Compound & Space group & Method & Bulk modulus [GPa] \\
\hline
Na2CuAl3Se6 & C2/c & r²SCAN & 37 \\
Mg4TiO5 & P2/c & r2SCAN+U & 169 \\
TiSeS & P3m1 & r2SCAN+rVV10 & 38 \\
CuMg3O4 & I4/mmm & r2SCAN+U & 169 \\
Ni5O4(O2) & R-3m & r²SCAN & 210 \\
Cs2PaUO6 & Fm-3m & r²SCAN & 142 \\
half-Heusler LiZnAs & - & r²SCAN & 61 \\
NiSiO4 & P-3m1 & r2SCAN+U & 62 \\